First-principles data

When wz-ZnO with a cation-site Be concentration of 41.7% (zero stress, single Zn$_{28}$Be$_{20}$O$_{48}$ SQS, monodomain state) is calculated with r²SCAN+rVV10 (remark: not checked against measurements), the second-order elastic constant C11 is 266 GPa, the second-order elastic constant C12 is 131 GPa, the second-order elastic constant C13 is 119 GPa, the second-order elastic constant C33 is 281 GPa and the second-order elastic constant C44 is 61 GPa.
When gaseous SnH(NH2)2⁻ (singlet, anion of: diamidohydridotin) is calculated with ωB97X-D3(BJ), the Hirshfeld atomic charge of Sn is -0.07 e, the Hirshfeld charge of the monatomic H ligand on the Sn center is -0.19 e and the net Hirshfeld charge per NH₂ group is -0.37 e.
When a Ga atom (bonded to 4 O; 3.25 Å from the defect) at interstitial H (charge +1; as a hydroxyl; nearest metals Ga at 2.4 Å, Zn at 2.5 Å, Zn at 2.6 Å, Zn at 3.1 Å and Ga at 3.2 Å) in amorphous 5:1:3 indium-gallium-zinc oxide is calculated with r2SCAN (remark: not checked against measurements; a learned potential made the glass; includes a lasting rearrangement of the glass; without the cell's charged background, about 0.2 eV higher per unit of positive charge; with the core hole its sign may differ), the initial-state Ga 1s binding energy relative to the average for gallium in the defect-free film is 0.52 eV and the Ga 1s binding energy shift in the initial-state approximation, relative to the same atom without the defect is -0.08 eV.
When the gas-phase dissociation 1,3,5-C6H3F3 → C6H2F3 (SMILES Fc1[c]c(F)cc(F)c1) + H (parent molecule: 1,3,5-trifluorobenzene) is calculated with PBE0-D3(BJ)//ωB97X-D3(BJ) (remark: not checked against measurements), the BDE at 0 K is 4.93 eV.
When the reaction [C2H5O]* + MoCl5 → Cl* + [C2H5O]MoCl4 at a full inhibitor layer of ethanol (bound by EtOH + OH* → C2H5O* + H2O; 5.9 per nm²) on a-HfO$_{2}$ with a surface OH coverage of 6.7 per nm² (1.19 nm² supercell) is calculated with optB88-vdW//r²SCAN+rVV10 (remark: not checked against measurements; one patch of a glass that a learned potential made), the reaction energy to the adsorbed products, relative to the separated reactants is -1.49 eV and the overall reaction energy, separated reactants to separated products is -0.48 eV.
When the intermediate in the aqueous cleavage of the Si-B bond of SiH2(OH)-BH3⁻ (a cluster model of boron-doped silicon) by water (3 further explicit waters, in pure water, direct path with no adduct; at this point: with the bond whole) is calculated with ωB97M-V/SMD//B3LYP-D4, the Wiberg bond index (WBI) for the Si-B bond to the departing group is 0.27, the IAO-derived charge of the silicon center is 1.25 e and the q$_{IAO}$(leaving B) is -0.34 e.
When the removal of one surface atom as GaF3(g) on rearranged OH-bearing amorphous InGaZnO$_{4}$ surface at an adsorbed HF coverage of 3.4 nm⁻² (1.16 nm² surface cell) is calculated with HSE06//r²SCAN+rVV10 (remark: not checked against measurements; a rebuilt layer, which a real surface needn't reach; an upper bound; one patch of a glass that a learned potential made), the ΔE$_{removal}$ at the most favorable site found, with any ligands drawn from the surface is 3.76 eV.
When the etch step (*Ge)2(*GeH)GeF + HF(g) → (*Ge)2GeF2 + *GeH2 (HF breaking the Ge-Ge dimer bond) on (2×1) Ge(100) with one hydrogen atom chemisorbed on each atom of the surface dimers (1.28 nm² surface cell) is calculated with r²SCAN+rVV10 (remark: so low a frequency is only rough), the ν$_{imag}$(TS) (lower bound) is 146 cm^-1.
We ran RPBE//r²SCAN+rVV10 on the removal of one surface atom as RuF5(g) on initially bare RuAl(110), after adsorbing 8.0 F per nm² (1.00 nm² cell) (remark: not checked against measurements; a rebuilt layer, which a real surface needn't reach; an upper bound; its electronic state is in doubt; r2SCAN+rVV10's magnetism here may be an artefact) and found that its ΔE$_{removal}$ at the most favorable site found, with any ligands drawn from the surface is 12.41 eV.
We ran HSE06 on Hf2Au (I4/mmm) (r2SCAN structure) and found that its ρλ along the a axis at constant λ is 19.0 ×10⁻¹⁶ Ω m², its (ρ₀λ)_c, constant mean free path is 35.4 ×10⁻¹⁶ Ω m² and its ρ×λ figure of merit (constant mean free path, from the isotropic average of the conductivity tensor) is 22.5 ×10⁻¹⁶ Ω m².
When the solution equilibrium C$_{6}$H$_{13}$NO$_{4}$ ⇄ C$_{6}$H$_{12}$NO$_{4}$⁻ + H⁺ (solvent: water) (ligand, in any protonation state: bicinate) is calculated with ωB97M-V/SMD//B3LYP-D4 with no outer waters and a literature proton hydration energy (remark: this method missed its lab check; the method's mean absolute error on like measurements is 3.0 log units), the acid ionization constant (pK_a) at 25 °C is 10.0 and the Δ$_{r}$G° at 25 °C is 57.2 kJ mol⁻¹.
When the first intermediate in the aqueous cleavage of the Si-O bond of SiF3-OB(OH)2 (a cluster model of borosilicate glass) by HF2⁻ (3 further explicit waters, etchant at 1 mol/L, associative path; at this point: adduct) is calculated with B3LYP-D4/C-PCM, the internuclear distance of the scissile Si–O bond to the leaving group is 1.649 Å.
We ran r²SCAN+rVV10 on m-HfO$_{2}$ (space group P21/c) with substitutional Sc at 3.12% of cation sites and F at 1.56% of anion sites (unstressed, disorder represented by a single Hf$_{31}$ScO$_{63}$F quasirandom cell) (remark: not checked against measurements) and found that its mean optical dielectric constant is 4.55.
When a nearest-neighbor B$_\text{Ge}$–H$_\text{i}$ pair in zincblende Si$_{0.5}$Ge$_{0.5}$ (atomically ordered alloy, global-minimum geometry for each charge state q) is calculated with HSE06 (remark: the pair may not be bound; not checked against measurements), the relaxation volume ΔV$_{rel}$ of the -2 charge state, Fermi energy at the valence band edge is -19.8 Å^3, the relaxation volume in charge state -2 with the Fermi level at the conduction band minimum is -14.2 Å^3, the lowest (most negative or least positive) strain derivative of the formation energy among defect orientations, (001) biaxial tension, charge state -2, Fermi level at the valence band maximum is 122 meV/%, the (dE_f/dε_∥)_max over orientations, (001) biaxial strain, tension positive, q = -2, E$_{F}$ = E$_{VBM}$ is 143 meV/%, the strain derivative of the defect formation energy for uniaxial stress along [110] (tensile strain positive), charge state -2, E$_{F}$ at the VBM, minimum over defect orientations is 56 meV/% and the strain coefficient of the formation energy (tension positive) for uniaxial loading along [110] with free lateral relaxation, most positive over orientations, charge -2, Fermi level at E$_{V}$ is 70 meV/%.
We ran r2SCAN on an O vacancy holding one H in amorphous In-Zn oxide (In:Zn = 1:1) (charge 0, with H bonded to Zn at 1.64 Å, In at 1.91 Å, and 2.90 Å from the nearest O) (remark: a learned potential made the glass) and found that its net charge on H by Bader partitioning is -0.43 e.
When an O atom (bonded to 4 In; 3.14 Å from the defect) at an O vacancy holding two H (charge 0; as two H on metals; the missing O was bonded to 4 In; nearest metals In at 2.1 Å, In at 2.2 Å, In at 2.3 Å, In at 2.3 Å and In at 3.4 Å) in amorphous 10:1:1 indium-gallium-zinc oxide is calculated with HSE06 on r²SCAN geometries (remark: such values missed their lab check; a learned potential made the glass), the ¹⁷O quadrupolar coupling constant C_Q is -1.85 MHz.